{"compound": "PdNi", "space_group": "Pm-3m", "method": "PET-OMat-S (machine-learned potential)", "E − E(C2/m) [meV atom⁻¹]": 43.06}